PBE predicts that NP-LaPdSn has a net magnetization of 0.00 μB/atom. r2SCAN predicts that TaNb2Mn3C (Fdd2, orthorhombic) has a net magnetization of 0.32 μB/atom. r2SCAN gives CaCu2O2 (I41/amd, tetragonal) a net magnetization of 0.00 μB/atom. r²SCAN+rVV10 predicts that TlZnF3 (Pm-3m, cubic) has a net magnetization of 0.00 μB/atom. PBE gives SnNbS2 (P63/mmc, hexagonal) a net magnetization of 0.00 μB/atom. r2SCAN gives HfTiTaB6 (P6mm, hexagonal) a net magnetization of 0.00 μB/atom. r²SCAN+rVV10 predicts that TlP4Cl (P21/m) has a net magnetization of 0.00 μB/atom. PBE predicts that ordered Rb0.8K0.2Au (I4/m, tetragonal) has a net magnetization of 0.00 μB/atom. PBE predicts that LaMn4B4 (P42/n, tetragonal) has a net magnetization of 0.52 μB/atom. r2SCAN gives L12 TaRh3 (Pm-3m, cubic) a net magnetization of 0.00 μB/atom. PBE predicts that TiTa2S6 (P-31m, trigonal) has a net magnetization of 0.00 μB/atom. r²SCAN+rVV10 predicts that Cs2NiHgH6 (Fm-3m, cubic) has a net magnetization of 0.00 μB/atom. r2SCAN gives Fe5Co8Al3 (Pm-3m) a net magnetization of 1.56 μB/atom. HSE06 gives Li3NbO4 (Pnma, orthorhombic) a net magnetization of 0.00 μB/atom. PBE predicts that Cs3CoI5 (Fm-3m, cubic) has a net magnetization of 0.00 μB/atom. r²SCAN+U gives MnVO(PO4) (P-1, triclinic) a net magnetization of 0.00 μB/atom.